{"formula": "ZnGaNO", "sg": "Pca21", "case": "P substituting for N, 1 in 8", "xc": "DFT-PBEsol", "substitution energy [eV]": 1.63}
{"formula": "Ti5CrN6", "sg": "C2/m", "case": "W substituting for Ti (site 3 of 3), 1 in 15", "xc": "DFT-r2SCAN", "remark": "not the ground state; doubtful: it includes the strain energy of another functional's geometry", "substitution energy [eV]": 3.80}